Calculated properties

- SnSe in P21/m, free-standing 2D crystal, 1L: EV93 (remark: doubtful: the cells may differ in a second way, such as a distortion that only some of them made, so their differences needn't come from the stated change) orientationally averaged effective hole mass (harmonic average) 0.118 m_0
- ZnVO3 in Cmcm, P_O (4-fold site), substitution level 1/18: HSE06 (remark: doubtful) calculated largest energy gap near the Fermi level 1.775 eV
- Mg2Pb3S3Se2 in R-3m: rSCAN electron band mass 0.31 m_0
- YCo9Si2 in I41/amd, Zn_Si, substitution level 1/4: r²SCAN cell length a 9.649 Å, c lattice constant 6.325 Å, mean distance between the dopant and its 10 nearest neighbours 2.462 Å, ΔV_atom/V_atom 0.477 %
- CaY2Al9 in R-3m, Sr substituting for Y, 1 in 8: vdW-DF3-opt1 (remark: doubtful: it includes the strain energy of another functional's geometry) substitution energy E_sub 0.91 eV
- Co2Ga2Ge in P-3m1: GGA-PBEsol (remark: without LO-TO splitting) highest-frequency Γ mode without LO–TO splitting 283 1/cm
- MgCrO4 in C2/m, neutral V_Mg (site 2 of 2), supercell size: 24 atoms: GGA-PBEsol calculated highest occupied to lowest unoccupied eigenvalue gap 0.000 eV
- W4Ag in I4/m, Mg substituting for Ag, 1 in 5: HSE06 mean density of states in a window of roughly ±0.4 eV centred on E_F 0.596 states/eV per atom